Simulation summary

With BEEF-vdW, we obtain for Nb_{Co} (q = 0) (site 2 of 2) in Co8Nb2TaTi (space group #115) (24-site supercell, all Δμ = 0 relative to the elemental phases) (remark: doubtful: it includes the strain energy of another functional's geometry) a defect formation energy of 0.55 eV.